First-principles data

Zr9Ni2P4 (space group P4/mbm) was studied in r2SCAN, where its ρλ along the worst axis equals 29.2 ×10⁻¹⁶ Ω m².

Within r2SCAN, Nb₄InC₂Se (space group P6̄m2, no. 187) is found to have a ρλ along the worst axis of 40.8 ×10⁻¹⁶ Ω m².

Within r2SCAN, the Hf-Ta-Mo compound HfTa₄Mo₅ (space group P4/mmm, no. 123) is found to have a ρλ along the worst axis of 10.6 ×10⁻¹⁶ Ω m².

Within r2SCAN, the Co-Pt-Cu compound CoPt₄Cu₅ (space group P1̄, no. 2) is found to have a ρλ along the worst axis of 12.9 ×10⁻¹⁶ Ω m² and a spin polarization P of the electric current of 49 %.

the Li-Zr-Pd compound LiZrPd (space group P4/nmm, no. 129) was studied in r2SCAN, where its ρλ along the worst axis equals 23.1 ×10⁻¹⁶ Ω m².

Dy2Ni2In (space group Cmmm) was studied in r2SCAN, where its ρλ along the worst axis equals 31.2 ×10⁻¹⁶ Ω m².

the Ba-Pd-Ga compound Ba₆Pd₂Ga (space group Fmmm, no. 69) was studied in r2SCAN+rVV10, where its ρλ along the worst axis equals 53.9 ×10⁻¹⁶ Ω m² and its spin polarization P of the electric current equals 0.0 %.

zirconium titanium zinc carbide (Zr₂TiZnC) (space group P4/mmm, no. 123) was studied in r2SCAN, where its ρλ along the worst axis equals 60.3 ×10⁻¹⁶ Ω m².

Within r2SCAN, the Ca-Cu-Ga compound CaCu₅Ga₇ (space group Imm2, no. 44) is found to have a ρλ along the worst axis of 16.3 ×10⁻¹⁶ Ω m².

Within r2SCAN, UAuSb2 (space group P4/nmm) is found to have a ρλ along the worst axis of 68.5 ×10⁻¹⁶ Ω m² and a spin polarization P of the electric current of -65 %.

Within r2SCAN, zirconium manganese carbide (ZrMn₂C₂) (space group P3̄m1, no. 164) is found to have a ρλ along the worst axis of 35.4 ×10⁻¹⁶ Ω m².

Within r2SCAN, Y₈CSe₃S₃ (space group R3̄m, no. 166) is found to have a ρλ along the worst axis of 45.5 ×10⁻¹⁶ Ω m².

Within r2SCAN, strontium palladium antimonide (SrPd₂Sb₂) (space group P2₁/m, no. 11) is found to have a ρλ along the worst axis of 43.6 ×10⁻¹⁶ Ω m².

the La-Mn-Ga compound LaMnGa₄ (space group Pmma, no. 51) was studied in r2SCAN, where its ρλ along the worst axis equals 43.0 ×10⁻¹⁶ Ω m².

the Sr-La-In compound SrLa₂In₂ (space group P4/mbm, no. 127) was studied in r2SCAN, where its ρλ along the worst axis equals 71.0 ×10⁻¹⁶ Ω m² and its spin polarization P of the electric current equals 13 %.

calcium iridium silicide (CaIr₃Si₇) (space group R3̄c, no. 167) was studied in r2SCAN, where its ρλ along the worst axis equals 51.1 ×10⁻¹⁶ Ω m².

Within r2SCAN, the Sr-Mg-Cu compound SrMg₅Cu₂ (space group Immm, no. 71) is found to have a ρλ along the worst axis of 13.2 ×10⁻¹⁶ Ω m².

Within r2SCAN, yttrium silver silicide (YAg₆Si₂) (space group P4/mmm, no. 123) is found to have a ρλ along the worst axis of 15.9 ×10⁻¹⁶ Ω m².

Within r2SCAN, CaV2Ga4 (space group I4/mmm) is found to have a ρλ along the worst axis of 76.7 ×10⁻¹⁶ Ω m².

the Sr-Mg-In compound SrMg₂In (space group P4/nmm, no. 129) was studied in r2SCAN, where its ρλ along the worst axis equals 100 ×10⁻¹⁶ Ω m².

tantalum ruthenium germanide (Ta₃Ru₄Ge) (space group Pmmm, no. 47) was studied in r2SCAN, where its ρλ along the worst axis equals 27.2 ×10⁻¹⁶ Ω m².

molybdenum ruthenium gallium boride (Mo₂Ru₅GaB₂) (space group P4/mbm, no. 127) was studied in r2SCAN, where its ρλ along the worst axis equals 106 ×10⁻¹⁶ Ω m².

Within r2SCAN, the Mg-Pd-Bi compound Mg₂PdBi (space group Pmma, no. 51) is found to have a ρλ along the worst axis of 20.1 ×10⁻¹⁶ Ω m².

the Y-Ru-Ir compound Y₂Ru₃Ir (space group P6₃/mmc, no. 194) was studied in r2SCAN, where its ρλ along the worst axis equals 17.0 ×10⁻¹⁶ Ω m².